Simulation summary

compound, space group, system, functional, remark, phonon frequency f_50 at 50% of the accumulated κ_ph [THz], phonon mean free path at 50% cumulative thermal conductivity [nm]
beta-SiC, -, "As on the Si site, charge +1, no free-carrier scattering, 1e20 defects/cm³, 300 K, relaxation-time approximation", HSE06 (partly with r²SCAN force constants) + T-matrix and Boltzmann transport, the same calculation in r2SCAN missed its lab check on dopants that give free carriers; the defect's scattering is probably a little low; may not be converged in the phonon mesh, 3.1, 970
C, Fd-3m, "N on C's site, neutral, 1 unpaired electron, 1e20 defects/cm³, 300 K, relaxation-time approximation", PBEsol (partly with r²SCAN force constants) + T-matrix and Boltzmann transport, "the same calculation in r2SCAN missed its lab check; leaves out scattering by the defect's spin or reorientation; from a small supercell, whose images affect the defect strongly", 8.1, 920
Si-I, -, "substitutional Zr atom, neutral, Zr relaxed off the site, 1e20 defects/cm³, 300 K, relaxation-time approximation", HSE06 (partly with r²SCAN force constants) + T-matrix and Boltzmann transport, "the same calculation in r2SCAN missed its lab check; from a small supercell, whose images affect the defect strongly", 1.1, 2300